Task: estimate the DFT-PBE result for PbCl2-type BaI₂.
Answer: distance from Ba to its farthest first-shell neighbor 3.635 Å

Q: What does DFT-PBEsol give for ordered Ba₀.₅Sr₀.₅TiO₃ [Amm2] (-1% strain applied along the [100] axis)?
A: The distance from Ba to its farthest first-shell neighbor is 2.881 Å.